Relaxed structures from a DFT study of these cases:
- a 2-atom Al cluster on monolayer 1T-SnS2
- a single Al adatom on monolayer 1T-SnS2
- a 3-atom Al cluster on monolayer 1T-SnS2
- a 4-atom Al cluster on monolayer 1T-SnS2
- a 5-atom Al cluster on monolayer 1T-SnS2
- a 6-atom Al cluster on monolayer 1T-SnS2

They can include metastable forms and reference structures, such as a clean host or a free molecule. Learned potentials proposed many of the starting structures, and made any amorphous part.

A slab (AlS32Sn16, net moment 1 μB), relaxed in r2SCAN+rVV10:
49
Lattice="14.6212 0 0 7.3106 12.6623 0 0 0 21.4" pbc="T T F"
S 3.664 2.107 1.996
S 7.308 2.128 2.015
S 10.966 2.111 1.984
S 14.625 2.152 1.952
S 5.514 5.257 1.993
S 9.103 5.259 1.99
S 12.832 5.258 1.952
S 16.41 5.253 1.954
S 10.959 8.479 2.006
S 14.623 8.451 1.996
S 18.275 8.478 1.993
S 9.167 11.583 2.006
S 12.774 11.596 2.027
S 16.463 11.596 2.015
S 20.071 11.585 1.99
S 7.318 8.446 2.062
Sn 14.617 0.088 3.408
Sn 12.791 3.164 3.44
Sn 7.312 6.271 3.423
Sn 11.04 6.283 3.408
Sn 18.202 6.289 3.397
Sn 9.184 9.523 3.437
Sn 20.052 9.528 3.422
Sn 3.664 0.012 3.488
Sn 7.311 0.001 3.487
Sn 10.956 0.014 3.471
Sn 5.48 3.149 3.478
Sn 9.145 3.15 3.471
Sn 1.835 3.162 3.452
Sn 14.621 6.339 3.453
Sn 12.808 9.499 3.488
Sn 16.433 9.503 3.479
S 1.852 1.087 4.934
S 9.161 1.069 4.949
S 12.77 1.093 4.923
S 3.648 4.191 4.925
S 7.312 4.222 4.939
S 10.986 4.182 4.923
S 14.619 4.219 4.9
S 12.833 7.392 4.934
S 16.419 7.395 4.925
S 18.278 10.552 4.939
S 5.468 1.067 4.957
S 5.545 7.422 5.017
S 9.066 7.425 5.03
S 7.308 10.469 5.029
S 10.951 10.543 4.952
S 14.624 10.533 4.958
Al 7.299 8.436 6.189

A slab (AlS32Sn16, net moment 1 μB), relaxed in r2SCAN+rVV10:
49
Lattice="14.6212 0 0 7.3106 12.6623 0 0 0 21.4" pbc="T T F"
S 14.623 8.486 1.938
S 12.834 11.589 1.939
S 16.406 11.586 1.943
S 7.314 2.116 1.994
S 10.962 2.145 1.988
S 3.644 2.153 2.011
S 16.481 5.246 2.011
S 5.46 5.268 2.026
S 9.153 5.263 2.008
S 12.758 5.255 1.983
S 10.971 8.443 1.974
S 18.287 8.435 1.994
S 7.304 8.458 2.008
S 9.103 11.589 1.982
S 20.133 11.588 1.988
S 14.63 2.115 2.084
Sn 12.737 3.198 3.429
Sn 14.617 6.424 3.399
Sn 12.791 9.496 3.436
Sn 16.457 9.494 3.448
Sn 7.311 12.598 3.43
Sn 11.045 12.612 3.4
Sn 18.201 12.619 3.389
Sn 7.311 0.007 3.453
Sn 1.876 3.193 3.461
Sn 5.5 3.168 3.492
Sn 9.121 3.172 3.477
Sn 3.664 6.343 3.498
Sn 7.311 6.331 3.487
Sn 10.955 6.347 3.465
Sn 5.48 9.479 3.477
Sn 9.146 9.479 3.461
S 5.522 1.061 4.939
S 9.112 1.063 4.925
S 10.961 4.225 4.94
S 12.771 7.426 4.921
S 16.47 7.423 4.939
S 7.313 10.544 4.94
S 10.986 10.512 4.92
S 14.621 10.548 4.897
S 18.269 10.525 4.925
S 1.759 1.092 5.041
S 12.85 1.088 5.02
S 14.618 4.143 5.04
S 3.648 4.212 4.966
S 7.317 4.199 4.966
S 5.47 7.404 4.965
S 9.161 7.401 4.952
Al 14.607 2.103 6.187

A slab (AlS32Sn16), relaxed in r2SCAN+rVV10:
49
Lattice="14.6212 0 0 7.3106 12.6623 0 0 0 21.4" pbc="T T F"
S 3.656 2.106 2.015
S 7.312 2.115 1.991
S 10.966 2.109 1.993
S 14.622 2.111 2.014
S 5.485 5.277 2.003
S 9.135 5.296 1.975
S 12.799 5.278 2.003
S 16.445 5.278 2.015
S 7.326 8.428 1.975
S 10.951 8.433 1.975
S 14.617 8.435 1.993
S 18.281 8.44 1.991
S 9.143 11.611 2.003
S 12.786 11.607 1.993
S 16.455 11.611 2
S 20.103 11.608 1.993
Sn 7.286 0.014 3.419
Sn 10.99 0.014 3.421
Sn 9.138 3.219 3.429
Sn 5.529 9.47 3.429
Sn 12.748 9.47 3.43
Sn 16.449 9.468 3.419
Sn 0.009 0.003 3.48
Sn 3.647 0.003 3.48
Sn 1.828 3.166 3.488
Sn 5.476 3.172 3.48
Sn 12.8 3.172 3.48
Sn 3.657 6.322 3.48
Sn 7.308 6.33 3.466
Sn 10.968 6.33 3.466
Sn 14.619 6.322 3.48
Sn 9.138 9.499 3.466
S 5.494 1.044 4.938
S 12.772 1.043 4.938
S 7.318 4.224 4.936
S 10.958 4.22 4.937
S 5.49 7.391 4.937
S 9.134 7.384 4.928
S 12.794 7.39 4.937
S 16.445 7.402 4.938
S 7.305 10.546 4.937
S 10.97 10.551 4.937
S 1.831 1.048 4.958
S 9.143 1.014 4.961
S 3.659 4.223 4.959
S 14.617 4.227 4.958
S 14.656 10.572 4.963
S 18.243 10.577 4.961
Al 16.446 11.605 6.567

A slab (AlS32Sn16), relaxed in PBEsol:
49
Lattice="14.5828 0 0 7.2914 12.629 0 0 0 21.3437" pbc="T T F"
S 9.113 5.275 1.921
S 7.303 8.411 1.921
S 10.926 8.413 1.922
S 3.636 2.107 2.002
S 7.283 2.088 1.973
S 10.944 2.085 1.974
S 14.59 2.109 2.002
S 5.463 5.258 1.968
S 12.769 5.259 1.967
S 16.403 5.252 2.002
S 14.601 8.421 1.972
S 18.21 8.421 1.972
S 9.116 11.585 1.967
S 12.771 11.592 1.973
S 20.037 11.593 1.974
S 16.408 11.578 2.072
Sn 7.238 0.031 3.446
Sn 9.114 3.227 3.377
Sn 7.285 6.311 3.435
Sn 10.942 6.312 3.432
Sn 5.529 9.437 3.376
Sn 12.7 9.437 3.378
Sn 16.406 9.411 3.445
Sn 9.115 9.477 3.432
Sn 0.015 0.003 3.468
Sn 3.632 0.003 3.467
Sn 10.99 0.031 3.45
Sn 1.822 3.157 3.496
Sn 5.458 3.168 3.468
Sn 12.77 3.169 3.468
Sn 3.65 6.3 3.467
Sn 14.578 6.301 3.467
S 7.307 4.213 4.917
S 10.921 4.213 4.916
S 5.479 7.379 4.916
S 9.112 7.366 4.897
S 12.752 7.378 4.916
S 7.286 10.509 4.916
S 10.943 10.512 4.916
S 1.825 1.047 4.964
S 5.467 1.052 4.959
S 9.114 1.076 5.037
S 12.76 1.053 4.961
S 3.649 4.212 4.963
S 14.58 4.214 4.964
S 16.405 7.366 4.958
S 14.564 10.513 5.037
S 18.248 10.513 5.037
Al 16.407 11.576 6.12

A slab (AlS32Sn16), relaxed in rev-vdW-DF2:
49
Lattice="14.7316 0 0 7.3658 12.7579 0 0 0 21.5616" pbc="T T F"
S 3.683 2.122 2.022
S 7.367 2.131 1.998
S 11.049 2.125 2
S 14.732 2.127 2.022
S 5.527 5.317 2.01
S 9.204 5.336 1.982
S 12.896 5.318 2.011
S 16.569 5.318 2.022
S 7.381 8.492 1.982
S 11.034 8.497 1.982
S 14.728 8.499 2
S 18.419 8.504 1.998
S 9.212 11.699 2.011
S 12.883 11.694 2
S 16.579 11.698 2.007
S 20.255 11.695 2.001
Sn 7.341 0.015 3.445
Sn 11.073 0.014 3.447
Sn 16.573 9.54 3.445
Sn 0.009 0.003 3.506
Sn 3.674 0.003 3.507
Sn 1.842 3.189 3.515
Sn 5.517 3.196 3.506
Sn 9.207 3.243 3.454
Sn 12.897 3.196 3.506
Sn 3.684 6.37 3.506
Sn 7.364 6.378 3.492
Sn 11.05 6.378 3.492
Sn 14.73 6.37 3.506
Sn 5.571 9.541 3.455
Sn 12.844 9.542 3.456
Sn 9.207 9.571 3.492
S 9.212 1.022 5.006
S 1.845 1.056 5.004
S 5.536 1.052 4.983
S 12.868 1.051 4.983
S 3.687 4.255 5.004
S 7.373 4.256 4.981
S 11.04 4.251 4.982
S 14.727 4.259 5.004
S 5.531 7.446 4.981
S 9.203 7.44 4.973
S 12.891 7.446 4.982
S 16.569 7.458 4.983
S 7.361 10.625 4.982
S 11.053 10.63 4.982
S 14.767 10.652 5.009
S 18.38 10.656 5.006
Al 16.57 11.693 6.624

A slab (Al2S32Sn16), relaxed in r2SCAN+rVV10:
50
Lattice="14.6212 0 0 7.3106 12.6623 0 0 0 21.4" pbc="T T F"
S 3.831 1.994 1.847
S 14.449 1.937 1.869
S 12.755 5.294 1.931
S 16.502 5.519 1.899
S 7.363 2.085 1.955
S 10.924 2.078 1.972
S 5.488 5.301 1.984
S 9.134 5.3 1.982
S 7.31 8.461 2.038
S 10.95 8.456 2.011
S 14.642 8.463 2.029
S 12.82 11.594 2.008
S 16.458 11.616 2.01
S 18.282 8.46 2.078
S 9.108 11.623 2.054
S 20.09 11.582 2.062
Sn 1.845 3.133 3.056
Sn 12.733 3.136 3.339
Sn 5.552 3.124 3.357
Sn 10.951 6.341 3.449
Sn 14.583 6.354 3.366
Sn 7.32 0.003 3.481
Sn 9.136 3.182 3.456
Sn 3.701 6.346 3.462
Sn 7.325 6.342 3.476
Sn 5.495 9.503 3.549
Sn 9.139 9.503 3.511
Sn 12.776 9.5 3.499
Sn 16.447 9.57 3.479
Sn 11.017 12.646 3.453
Sn 18.27 12.661 3.512
Sn 21.899 12.65 3.508
S 5.514 1.083 4.923
S 9.13 1.059 4.944
S 7.292 4.205 4.908
S 10.95 4.228 4.896
S 12.78 7.385 4.919
S 12.802 1.074 4.976
S 3.776 4.325 5.029
S 14.441 4.268 5.036
S 5.484 7.375 4.967
S 9.15 7.376 4.957
S 7.31 10.565 4.996
S 10.985 10.565 4.97
S 14.632 10.565 4.967
S 18.245 10.553 5.007
S 1.792 0.946 5.083
S 16.472 7.232 5.113
Al 16.472 5.048 6.096
Al 15.409 2.603 6.45

A slab (Al2S32Sn16), relaxed in r2SCAN+rVV10:
50
Lattice="14.6212 0 0 7.3106 12.6623 0 0 0 21.4" pbc="T T F"
S 7.249 2.143 1.946
S 9.104 5.298 1.905
S 10.969 8.509 1.931
S 12.734 11.581 1.938
S 3.637 2.134 2.029
S 10.953 2.088 1.969
S 14.642 2.168 2.037
S 5.492 5.259 2.045
S 12.848 5.26 1.979
S 14.632 8.425 1.992
S 18.312 8.443 2.032
S 7.315 8.476 1.984
S 9.16 11.626 2.019
S 16.453 11.577 1.954
S 20.08 11.593 2.001
S 16.469 5.257 2.061
Sn 9.101 3.204 3.228
Sn 10.986 6.423 3.346
Sn 14.546 12.593 3.316
Sn 12.843 3.191 3.438
Sn 7.307 6.399 3.431
Sn 12.803 9.481 3.45
Sn 18.3 12.594 3.391
Sn 3.654 0.013 3.496
Sn 5.431 3.157 3.5
Sn 3.661 6.338 3.527
Sn 14.647 6.331 3.494
Sn 5.493 9.501 3.504
Sn 9.143 9.513 3.468
Sn 16.452 9.473 3.468
Sn 7.378 12.648 3.539
Sn 1.837 3.17 3.554
S 9.048 1.001 4.897
S 10.91 4.141 4.926
S 7.398 4.163 4.948
S 9.155 7.387 4.894
S 12.812 7.388 4.921
S 10.983 10.537 4.925
S 14.603 10.545 4.895
S 18.268 10.559 4.947
S 5.527 1.036 4.951
S 1.941 1.092 5.031
S 3.67 4.22 5.01
S 14.615 4.235 4.986
S 5.515 7.393 4.969
S 16.442 7.398 4.98
S 7.335 10.448 4.993
S 12.575 1.149 5.126
Al 10.737 2.192 6.213
Al 8.018 2.34 6.638

A slab (Al2S32Sn16), relaxed in r2SCAN+rVV10:
50
Lattice="14.6212 0 0 7.3106 12.6623 0 0 0 21.4" pbc="T T F"
S 9.09 11.579 1.95
S 3.647 2.148 1.988
S 7.319 2.116 2.03
S 14.623 2.12 2.004
S 10.963 2.152 1.997
S 5.446 5.258 1.983
S 9.173 5.252 1.996
S 12.774 5.264 2.024
S 16.465 5.262 2.017
S 10.975 8.438 2.003
S 18.277 8.443 1.996
S 7.311 8.496 1.95
S 14.617 8.463 2.016
S 12.821 11.581 1.987
S 16.415 11.584 1.982
S 20.152 11.581 1.95
Sn 5.445 3.189 3.416
Sn 9.173 3.186 3.426
Sn 7.308 6.423 3.391
Sn 10.886 12.616 3.382
Sn 14.622 12.618 3.415
Sn 18.355 12.614 3.391
Sn 14.62 0.011 3.462
Sn 12.805 3.169 3.493
Sn 16.436 3.172 3.485
Sn 10.975 6.339 3.492
Sn 14.622 6.332 3.492
Sn 18.268 6.342 3.48
Sn 9.147 9.491 3.462
Sn 12.793 9.483 3.484
Sn 16.454 9.484 3.479
Sn 20.098 9.493 3.455
S 1.803 1.062 4.934
S 12.827 1.058 4.943
S 3.662 4.216 4.943
S 5.464 7.42 4.933
S 9.157 7.414 4.943
S 10.96 10.527 4.934
S 18.296 10.52 4.933
S 7.307 10.55 4.908
S 14.62 10.56 4.942
S 5.561 1.1 5.004
S 9.053 1.105 5.011
S 7.311 4.123 5.011
S 10.946 4.209 4.952
S 14.626 4.196 4.968
S 12.775 7.403 4.968
S 16.472 7.4 4.963
Al 7.303 2.106 6.246
Al 7.316 2.118 9.023

A slab (Al2S32Sn16), relaxed in r2SCAN+rVV10:
50
Lattice="14.6212 0 0 7.3106 12.6623 0 0 0 21.4" pbc="T T F"
S 11.014 2.085 1.948
S 14.572 2.083 1.95
S 3.673 2.084 1.976
S 7.285 2.085 1.969
S 5.494 5.287 2.031
S 9.136 5.316 2.003
S 12.796 5.284 2.006
S 16.438 5.309 1.986
S 7.345 8.414 2.009
S 10.942 8.433 2.032
S 14.638 8.431 2.018
S 18.239 8.421 1.989
S 9.145 11.602 2.004
S 12.787 11.629 2.013
S 16.453 11.608 1.99
S 20.106 11.649 1.962
Sn 5.485 3.118 3.385
Sn 9.214 3.119 3.392
Sn 16.372 3.123 3.381
Sn 7.352 6.354 3.437
Sn 18.23 6.356 3.416
Sn 20.099 9.582 3.43
Sn 12.793 3.171 3.461
Sn 10.98 6.335 3.497
Sn 14.607 6.339 3.484
Sn 9.144 9.506 3.501
Sn 12.794 9.499 3.493
Sn 16.441 9.509 3.478
Sn 10.961 12.648 3.476
Sn 14.629 12.649 3.466
Sn 7.317 12.658 3.462
Sn 18.274 12.66 3.451
S 1.826 1.038 4.928
S 9.154 1.027 4.924
S 5.483 1.078 4.928
S 12.791 1.052 4.912
S 11 4.224 4.94
S 14.601 4.227 4.928
S 16.451 7.383 4.942
S 18.239 10.599 4.944
S 3.725 4.253 4.983
S 7.232 4.257 4.994
S 5.483 7.263 5.038
S 9.123 7.372 4.96
S 12.8 7.363 4.97
S 7.348 10.595 4.958
S 10.95 10.574 4.967
S 14.645 10.571 4.958
Al 5.471 5.241 6.249
Al 5.464 4.15 8.786

A slab (Al2S32Sn16), relaxed in r2SCAN+rVV10:
50
Lattice="14.6212 0 0 7.3106 12.6623 0 0 0 21.4" pbc="T T F"
S 11.026 8.043 1.436
S 7.137 8.33 1.841
S 9.169 11.845 1.777
S 10.967 2.076 2.037
S 14.633 2.081 1.995
S 12.848 5.197 1.951
S 16.461 5.332 1.962
S 18.247 8.447 2.019
S 14.62 8.458 2.04
S 16.446 11.619 2.049
S 20.116 11.585 2.02
S 12.79 11.787 2.021
S 7.327 2.114 2.102
S 3.674 2.159 2.051
S 9.107 5.243 2.065
S 5.498 5.277 2.056
Sn 9.313 9.436 2.362
Sn 16.453 3.258 3.407
Sn 11.024 6.3 3.362
Sn 14.613 6.34 3.448
Sn 7.304 12.648 3.414
Sn 3.712 0.054 3.487
Sn 12.803 3.148 3.466
Sn 7.319 6.325 3.526
Sn 18.268 6.346 3.482
Sn 12.74 9.476 3.545
Sn 16.41 9.504 3.512
Sn 20.068 9.475 3.457
Sn 18.258 12.657 3.513
Sn 9.147 3.146 3.553
Sn 5.502 3.193 3.552
Sn 14.623 12.656 3.556
S 12.835 1.027 4.933
S 1.818 1.054 4.926
S 10.994 4.216 4.922
S 14.662 4.213 4.903
S 5.497 7.403 4.946
S 16.442 7.372 4.948
Al 9.167 9.497 4.916
S 9.152 1.041 5.014
S 5.478 1.098 5.023
S 3.64 4.254 4.961
S 7.304 4.251 5.019
S 12.776 7.156 4.957
S 18.286 10.535 4.95
S 14.679 10.584 5.014
S 9.178 7.252 5.119
S 7.193 10.608 5.094
S 10.737 10.938 5.576
Al 9.104 12.179 6.956

A slab (Al2S32Sn16), relaxed in r2SCAN+rVV10:
50
Lattice="14.6212 0 0 7.3106 12.6623 0 0 0 21.4" pbc="T T F"
S 3.848 1.986 1.836
S 14.426 1.929 1.855
S 16.502 5.54 1.855
S 7.369 2.075 1.964
S 10.918 2.08 1.985
S 5.508 5.298 1.959
S 9.141 5.296 1.992
S 12.754 5.291 1.95
S 7.324 8.465 2.031
S 10.958 8.459 2.04
S 14.626 8.471 2.049
S 12.816 11.578 2.039
S 16.448 11.616 2.018
S 18.284 8.477 2.051
S 9.12 11.621 2.064
S 20.085 11.579 2.054
Sn 1.837 3.145 3.031
Sn 5.548 3.126 3.341
Sn 12.743 3.13 3.358
Sn 3.701 6.347 3.414
Sn 14.594 6.34 3.372
Sn 9.137 3.178 3.467
Sn 7.327 6.342 3.464
Sn 10.955 6.336 3.475
Sn 5.495 9.504 3.529
Sn 9.139 9.505 3.524
Sn 12.776 9.498 3.539
Sn 16.448 9.563 3.477
Sn 11.008 12.659 3.468
Sn 14.627 12.661 3.502
Sn 18.268 12.659 3.514
Sn 21.895 12.659 3.504
S 5.501 1.091 4.931
S 7.285 4.205 4.899
S 10.947 4.219 4.913
S 5.483 7.38 4.938
S 12.787 7.377 4.944
S 9.13 1.056 4.958
S 12.787 1.058 4.974
S 3.784 4.335 4.984
S 14.458 4.255 5.03
S 9.14 7.377 4.965
S 18.245 10.543 4.997
S 7.303 10.564 4.99
S 10.971 10.574 4.991
S 14.636 10.555 4.989
S 1.784 0.978 5.063
S 16.495 7.241 5.085
Al 16.5 5.057 6.102
Al 15.435 2.624 6.518

A slab (Al2S32Sn16), relaxed in r2SCAN+rVV10:
50
Lattice="14.6212 0 0 7.3106 12.6623 0 0 0 21.4" pbc="T T F"
S 20.298 11.425 1.85
S 16.256 11.486 1.834
S 14.658 2.125 1.949
S 10.914 2.377 1.854
S 3.653 2.129 1.994
S 7.286 2.132 1.96
S 5.471 5.296 2.034
S 12.789 5.31 2.05
S 16.456 5.293 2.04
S 10.967 8.449 2.022
S 14.598 8.412 2.04
S 9.186 11.576 1.985
S 12.736 11.572 1.967
S 9.132 5.313 2.053
S 7.332 8.412 2.055
S 18.293 8.45 2.06
Sn 18.268 12.637 3.033
Sn 14.557 12.624 3.345
Sn 9.094 3.182 3.413
Sn 12.818 3.178 3.37
Sn 7.36 12.625 3.354
Sn 3.656 0.012 3.471
Sn 1.837 3.169 3.474
Sn 5.468 3.175 3.467
Sn 7.299 6.338 3.532
Sn 14.638 6.332 3.541
Sn 18.277 6.338 3.523
Sn 10.966 6.396 3.484
Sn 5.517 9.491 3.498
Sn 9.148 9.493 3.515
Sn 12.789 9.496 3.505
Sn 16.408 9.494 3.467
S 5.508 1.04 4.903
S 1.842 1.052 4.912
S 7.312 4.213 4.941
S 14.623 4.206 4.942
S 14.605 10.588 4.933
S 12.951 1.09 5.018
S 9.018 1.167 4.984
S 3.652 4.21 4.965
S 5.489 7.4 4.989
S 9.168 7.38 5.001
S 12.779 7.39 4.992
S 16.446 7.409 4.989
S 18.319 10.483 5.048
S 7.313 10.557 4.971
S 10.973 10.553 4.961
S 10.926 4.082 5.079
Al 10.916 1.896 6.116
Al 19.314 12.118 6.529

A slab (Al2S32Sn16, net moment 0.5 μB), relaxed in r2SCAN+rVV10:
50
Lattice="14.6212 0 0 7.3106 12.6623 0 0 0 21.4" pbc="T T F"
S 7.311 8.472 1.948
S 9.111 11.591 1.948
S 20.131 11.592 1.948
S 3.649 2.104 1.991
S 7.311 2.111 2.012
S 10.972 2.106 1.992
S 14.621 2.115 2.003
S 5.485 5.283 1.991
S 9.137 5.283 1.992
S 12.797 5.278 2.018
S 16.445 5.278 2.018
S 10.969 8.439 2.002
S 14.621 8.438 2.018
S 18.273 8.44 2.002
S 12.786 11.605 1.991
S 16.456 11.605 1.991
Sn 5.444 3.188 3.407
Sn 9.177 3.188 3.408
Sn 7.31 6.423 3.39
Sn 10.886 12.616 3.389
Sn 14.621 12.618 3.407
Sn 18.356 12.616 3.39
Sn 14.621 0.004 3.46
Sn 12.807 3.172 3.487
Sn 16.435 3.172 3.486
Sn 10.978 6.34 3.487
Sn 14.621 6.331 3.493
Sn 18.264 6.34 3.486
Sn 9.142 9.495 3.46
Sn 12.792 9.482 3.486
Sn 16.45 9.482 3.486
Sn 20.101 9.495 3.46
S 1.839 1.04 4.934
S 12.783 1.04 4.935
S 3.669 4.213 4.947
S 10.952 4.213 4.948
S 5.501 7.385 4.935
S 9.12 7.385 4.935
S 7.311 10.552 4.921
S 10.959 10.569 4.934
S 14.621 10.568 4.947
S 18.284 10.568 4.935
S 5.539 1.087 5.011
S 9.082 1.088 5.011
S 7.311 4.156 5.011
S 14.621 4.219 4.972
S 12.793 7.387 4.972
S 16.45 7.387 4.971
Al 7.31 2.11 6.202
Al 7.313 2.114 8.979

A slab (Al2S32Sn16, net moment 0.5 μB), relaxed in r2SCAN+rVV10:
50
Lattice="14.6212 0 0 7.3106 12.6623 0 0 0 21.4" pbc="T T F"
S 10.994 2.093 1.944
S 14.592 2.092 1.944
S 3.643 2.107 1.983
S 7.322 2.108 1.983
S 5.483 5.282 2.011
S 9.146 5.27 1.991
S 12.794 5.281 2.002
S 16.441 5.269 1.99
S 7.312 8.446 1.999
S 10.97 8.446 2.02
S 14.618 8.445 2.02
S 18.276 8.446 1.998
S 9.141 11.603 2.004
S 12.794 11.606 2.018
S 16.446 11.604 2.003
S 20.105 11.632 1.954
Sn 5.483 3.123 3.392
Sn 9.219 3.12 3.382
Sn 16.367 3.119 3.381
Sn 7.352 6.353 3.413
Sn 18.234 6.353 3.412
Sn 20.104 9.587 3.406
Sn 12.793 3.169 3.457
Sn 10.981 6.339 3.488
Sn 14.606 6.339 3.487
Sn 9.15 9.505 3.491
Sn 12.794 9.498 3.495
Sn 16.437 9.506 3.491
Sn 10.963 12.648 3.484
Sn 14.624 12.648 3.483
Sn 7.313 12.658 3.461
Sn 18.274 12.659 3.461
S 1.821 1.079 4.931
S 5.483 1.081 4.942
S 9.145 1.078 4.931
S 12.794 1.056 4.921
S 10.953 4.204 4.931
S 14.634 4.204 4.931
S 7.301 10.557 4.944
S 18.285 10.558 4.943
S 3.703 4.245 4.998
S 7.263 4.246 4.999
S 5.483 7.308 5.031
S 9.129 7.378 4.951
S 12.794 7.385 4.974
S 16.458 7.379 4.95
S 10.967 10.556 4.973
S 14.621 10.556 4.973
Al 5.482 5.261 6.199
Al 5.464 4.291 8.781

A slab (Al2S32Sn16), relaxed in r2SCAN+rVV10:
50
Lattice="14.6212 0 0 7.3106 12.6623 0 0 0 21.4" pbc="T T F"
S 11.031 8.028 1.445
S 7.145 8.323 1.847
S 9.158 11.836 1.755
S 10.969 2.076 2.03
S 14.638 2.093 1.978
S 3.674 2.171 2.033
S 12.845 5.197 1.957
S 16.451 5.338 1.968
S 18.241 8.444 2.021
S 16.444 11.617 2.04
S 20.116 11.584 2.006
S 12.797 11.775 2.01
S 7.333 2.118 2.086
S 9.106 5.235 2.069
S 5.492 5.279 2.056
S 14.597 8.465 2.064
Sn 9.326 9.436 2.367
Sn 16.453 3.261 3.393
Sn 11.025 6.298 3.378
Sn 20.068 9.473 3.447
Sn 7.311 12.651 3.389
Sn 3.721 0.059 3.471
Sn 9.147 3.145 3.549
Sn 12.802 3.149 3.467
Sn 5.507 3.189 3.539
Sn 7.321 6.321 3.528
Sn 14.606 6.345 3.468
Sn 18.267 6.346 3.489
Sn 16.402 9.508 3.516
Sn 14.62 12.657 3.541
Sn 18.259 12.656 3.503
Sn 12.717 9.488 3.585
S 12.85 1.023 4.921
S 1.825 1.062 4.91
S 10.991 4.207 4.93
S 14.663 4.195 4.905
S 5.502 7.407 4.95
Al 9.183 9.488 4.918
S 18.295 10.54 4.946
S 9.157 1.044 5.004
S 5.492 1.105 5.013
S 3.632 4.241 4.954
S 7.305 4.246 5.019
S 12.778 7.144 4.979
S 16.45 7.377 4.959
S 14.683 10.597 5.021
S 9.187 7.239 5.126
S 7.201 10.609 5.108
S 10.695 10.962 5.632
Al 8.892 12.109 6.816

A slab (Al2S32Sn16), relaxed in PBEsol:
50
Lattice="14.5828 0 0 7.2914 12.629 0 0 0 21.3437" pbc="T T F"
S 20.229 11.389 1.839
S 16.224 11.463 1.815
S 14.635 2.135 1.884
S 10.867 2.363 1.857
S 12.705 11.54 1.945
S 3.662 2.125 1.972
S 7.284 2.137 1.971
S 5.47 5.28 2.036
S 12.743 5.313 2.008
S 16.425 5.283 2.004
S 10.914 8.422 2.026
S 14.546 8.393 1.994
S 18.254 8.423 2.034
S 9.17 11.528 1.961
S 9.102 5.284 2.074
S 7.307 8.392 2.067
Sn 18.215 12.607 3.053
Sn 12.792 3.186 3.314
Sn 7.353 12.602 3.291
Sn 14.519 12.586 3.337
Sn 1.838 3.164 3.437
Sn 16.35 9.459 3.419
Sn 3.653 0.015 3.457
Sn 5.458 3.165 3.478
Sn 9.074 3.167 3.461
Sn 3.647 6.318 3.513
Sn 14.601 6.317 3.503
Sn 10.933 6.373 3.502
Sn 5.493 9.461 3.496
Sn 9.115 9.472 3.543
Sn 12.745 9.468 3.489
Sn 7.28 6.318 3.562
S 5.499 1.028 4.911
S 1.83 1.053 4.885
S 14.584 4.195 4.907
S 14.565 10.547 4.916
S 9.011 1.122 4.998
S 12.967 1.122 4.952
S 3.63 4.195 4.963
S 7.292 4.19 4.98
S 5.462 7.385 5.006
S 9.141 7.367 5.036
S 12.757 7.372 4.985
S 16.396 7.397 4.967
S 18.253 10.449 5.03
S 10.95 10.536 4.968
S 7.24 10.575 4.996
S 10.923 4.046 5.086
Al 10.955 1.823 6.085
Al 19.457 11.997 6.385

A slab (Al2S32Sn16), relaxed in rev-vdW-DF2:
50
Lattice="14.7316 0 0 7.3658 12.7579 0 0 0 21.5616" pbc="T T F"
S 16.381 11.571 1.835
S 14.773 2.147 1.947
S 10.992 2.398 1.874
S 20.45 11.509 1.856
S 3.685 2.147 2.006
S 7.348 2.154 1.978
S 16.585 5.331 2.047
S 12.889 5.351 2.043
S 11.045 8.517 2.023
S 14.704 8.475 2.033
S 9.258 11.661 1.99
S 12.83 11.661 1.97
S 5.514 5.332 2.051
S 9.194 5.346 2.065
S 7.388 8.476 2.065
S 18.435 8.507 2.062
Sn 18.403 12.735 3.081
Sn 12.918 3.209 3.385
Sn 7.417 12.721 3.365
Sn 14.666 12.714 3.363
Sn 3.685 0.012 3.499
Sn 1.852 3.193 3.5
Sn 5.51 3.197 3.505
Sn 9.164 3.206 3.458
Sn 11.049 6.449 3.498
Sn 5.559 9.561 3.518
Sn 9.214 9.566 3.546
Sn 12.884 9.568 3.524
Sn 16.524 9.562 3.473
Sn 7.355 6.385 3.568
Sn 14.749 6.382 3.56
Sn 18.414 6.385 3.555
S 5.554 1.043 4.954
S 1.849 1.059 4.956
S 9.107 1.16 5.043
S 3.676 4.24 5.017
S 7.37 4.24 5.002
S 14.729 4.239 4.983
S 9.24 7.44 5.049
S 12.876 7.449 5.028
S 5.53 7.462 5.039
S 16.566 7.47 5.029
S 7.356 10.643 5.019
S 11.056 10.632 5.006
S 14.713 10.662 4.971
S 13.048 1.108 5.062
S 11.012 4.12 5.133
S 18.453 10.554 5.091
Al 11.019 1.927 6.149
Al 19.476 12.178 6.556

A slab (Al2S32Sn16), relaxed in PBEsol:
50
Lattice="14.5828 0 0 7.2914 12.629 0 0 0 21.3437" pbc="T T F"
S 7.291 8.455 1.925
S 9.083 11.559 1.924
S 20.082 11.559 1.925
S 3.644 2.105 1.976
S 7.292 2.105 2.012
S 10.938 2.105 1.977
S 14.583 2.11 1.984
S 5.467 5.263 1.976
S 9.115 5.263 1.977
S 12.764 5.265 2.004
S 16.401 5.265 2.003
S 10.942 8.417 1.984
S 14.583 8.414 2.003
S 18.223 8.416 1.984
S 12.759 11.575 1.976
S 16.406 11.575 1.976
Sn 14.583 0.004 3.446
Sn 5.43 3.18 3.412
Sn 9.153 3.18 3.413
Sn 7.291 6.408 3.372
Sn 9.118 9.47 3.446
Sn 20.047 9.469 3.447
Sn 10.856 12.582 3.371
Sn 14.583 12.584 3.411
Sn 18.309 12.582 3.372
Sn 12.774 3.163 3.478
Sn 16.392 3.163 3.478
Sn 10.949 6.324 3.478
Sn 14.583 6.315 3.489
Sn 18.216 6.323 3.478
Sn 12.758 9.457 3.478
Sn 16.407 9.457 3.478
S 1.836 1.033 4.928
S 12.748 1.033 4.929
S 3.656 4.204 4.949
S 10.928 4.204 4.949
S 5.491 7.365 4.929
S 9.091 7.366 4.929
S 7.291 10.524 4.914
S 10.927 10.545 4.928
S 14.583 10.536 4.949
S 18.238 10.545 4.929
S 5.512 1.078 5.012
S 9.071 1.078 5.012
S 7.292 4.16 5.012
S 14.583 4.205 4.971
S 12.756 7.369 4.971
S 16.409 7.369 4.971
Al 7.291 2.104 6.182
Al 7.294 2.109 8.957
